Computed values

PBEsol run on strontium scandium ruthenium oxide (Sr2ScRuO6) (Fm-3m) (remark: not the ground state) finished: lowest optical phonon frequency at Γ (imaginary shown as negative) = -122.8 1/cm
r²SCAN+D3(BJ) run on zirconium chloride (ZrCl4) (I-42m), P = 4 GPa finished: lowest optical phonon frequency at Γ (imaginary shown as negative) = 87.07 1/cm
SevenNet-l3i5 (machine-learned potential) run on TaPtCu4 intermetallic (F-43m) finished: lowest optical phonon frequency at Γ (imaginary shown as negative) = 39.89 1/cm
HSE06 run on Ba1 Mn1 O1 P2 Ti1 (Pmmm), lattice parameters set to BaTiMnAs2O values (remark: doubtful) finished: lowest optical phonon frequency at Γ (imaginary shown as negative) = -36.72 1/cm
r2SCAN run on platinum nickel palladium silicide (Pt4NiPd3Si4) (I-42m) finished: lowest optical phonon frequency at Γ (imaginary shown as negative) = 44.72 1/cm
PET-OMat-S (machine-learned potential) run on lead cadmium tin telluride (PbCdSn2Te4) (P2/m), ε = -2.4% along [001], all other strain components zero finished: lowest optical phonon frequency at Γ (imaginary shown as negative) = 16.73 1/cm
r²SCAN+D3(BJ) run on layered perovskite K2SrTa2O7 finished: lowest optical phonon frequency at Γ (imaginary shown as negative) = 68.51 1/cm, average electronic part of the relative permittivity = 3.849, n_avg (long-wavelength limit, mean over directions) = 1.962, optical anisotropy Δn (ne − no) = -0.107
rVV10 run on TeSe3O8 (Ama2), -3% uniaxial strain along [010], other dimensions held finished: lowest optical phonon frequency at Γ (imaginary shown as negative) = -34.37 1/cm
EAM (force field) run on Mg2NiAu intermetallic (Fm-3m) finished: lowest optical phonon frequency at Γ (imaginary shown as negative) = 107.0 1/cm
HISS run on δ′-NbN (P63/mmc), uniaxial strain ∥ [1-100]: +0.75% finished: lowest optical phonon frequency at Γ (imaginary shown as negative) = 182.4 1/cm
r2SCAN run on WTiSi2C4 (P3m1) finished: lowest optical phonon frequency at Γ (imaginary shown as negative) = 68.43 1/cm
HSE06 run on LuInGa (P-6m2) finished: lowest optical phonon frequency at Γ (imaginary shown as negative) = 41.15 1/cm
r2SCAN run on La3 S3 Se2 Te1 Tl3 (Cm), shear strain of +5.4% between the [100] and [010] directions finished: lowest optical phonon frequency at Γ (imaginary shown as negative) = 29.40 1/cm, average electronic part of the relative permittivity = 6.860, n_avg (long-wavelength limit, mean over directions) = 2.619
PBEsol run on As2 Ga3 P1 (I-4m2) finished: lowest optical phonon frequency at Γ (imaginary shown as negative) = 71.95 1/cm, mean κ_lat (T = 300 K) = 30.67 W/(m·K), κL perpendicular to c at 300 K = 33.39 W/(m·K), Tr(κL)/3 at 300 K with zero isotopic mass variance = 31.25 W/(m·K)
r2SCAN run on Ta2TiRh9 (P-3m1) finished: lowest optical phonon frequency at Γ (imaginary shown as negative) = 100.2 1/cm
r2SCAN run on calcium zirconium selenide (Ca6ZrSe8) (Fm-3m), -1.5% biaxial strain parallel to (001) finished: lowest optical phonon frequency at Γ (imaginary shown as negative) = 76.36 1/cm
vdW-DF run on MgYSn2 intermetallic (P4/mmm) finished: lowest optical phonon frequency at Γ (imaginary shown as negative) = 80.86 1/cm
PBEsol run on Lu2ZrRh (P4/mmm) finished: lowest optical phonon frequency at Γ (imaginary shown as negative) = 71.85 1/cm
PET-OMAD-S (machine-learned potential) run on Al3 As1 In1 N3 (Pm), P = 8 GPa finished: lowest optical phonon frequency at Γ (imaginary shown as negative) = 78.30 1/cm
HSE06+D3 run on In1 S3 Si1 (P-31m), -1% biaxial strain parallel to (0001) finished: lowest optical phonon frequency at Γ (imaginary shown as negative) = 57.46 1/cm
HSE06+D3(BJ) run on S6 Te2 Zr1 (C2/m) finished: lowest optical phonon frequency at Γ (imaginary shown as negative) = -91.63 1/cm
rev-vdW-DF2 run on Bi2 Br1 I1 O2 (P4mm) finished: lowest optical phonon frequency at Γ (imaginary shown as negative) = 54.74 1/cm, mean κ_lat (T = 300 K) = 2.866 W/(m·K), κL perpendicular to c at 300 K = 3.998 W/(m·K), c-axis lattice thermal conductivity at 300 K = 0.602 W/(m·K), Tr(κL)/3 at 300 K with zero isotopic mass variance = 2.872 W/(m·K)
r2SCAN run on silver mercury gallium sulfide (AgHg2GaS4) (I-42m), -1% biaxial strain parallel to (001) finished: lowest optical phonon frequency at Γ (imaginary shown as negative) = 22.90 1/cm
rVV10 run on Al4 Ga4 Se7 Te1 (P3m1), ε = +2% along [11-20], all other strain components zero finished: lowest optical phonon frequency at Γ (imaginary shown as negative) = 12.04 1/cm
rigid-ion Morse (force field) run on B8 BaO, uniaxial strain ∥ [1-100]: +1.2% finished: lowest optical phonon frequency at Γ (imaginary shown as negative) = 84.17 1/cm
PBEsol run on molybdenum silicide (MoSi) (P213), lattice parameters set to VSi values finished: lowest optical phonon frequency at Γ (imaginary shown as negative) = 152.9 1/cm
PET-OMat-S (machine-learned potential) run on Rb2 S2 Te1 (Cmc21) finished: lowest optical phonon frequency at Γ (imaginary shown as negative) = 34.04 1/cm
PBEsol run on La2Y2O4TeSe (Amm2), +2% biaxial strain in the (001) plane finished: lowest optical phonon frequency at Γ (imaginary shown as negative) = 47.40 1/cm, average electronic part of the relative permittivity = 6.752, n_avg (long-wavelength limit, mean over directions) = 2.599
r2SCAN run on Cd2 Mg2 Se1 Te3 (Amm2) finished: lowest optical phonon frequency at Γ (imaginary shown as negative) = 30.84 1/cm, mean κ_lat (T = 300 K) = 5.287 W/(m·K), Tr(κL)/3 at 300 K with zero isotopic mass variance = 5.431 W/(m·K)
PBEsol run on LiNbO3-type MgTiO3 (R3c), uniaxial strain ∥ [11-20]: +1% finished: lowest optical phonon frequency at Γ (imaginary shown as negative) = 237.2 1/cm, average electronic part of the relative permittivity = 5.149, n_avg (long-wavelength limit, mean over directions) = 2.269 [observed: unstrained MgTiO3 (geikielite (hexagonal), R-3): refractive index 2.19 (mean index)]
r²SCAN+D3(BJ) run on zirconium sulfide (ZrS2) (P63mc) finished: lowest optical phonon frequency at Γ (imaginary shown as negative) = 24.10 1/cm
MACE-MPA-0 (machine-learned potential) run on Nb2Ta intermetallic (C2/m) finished: lowest optical phonon frequency at Γ (imaginary shown as negative) = 138.7 1/cm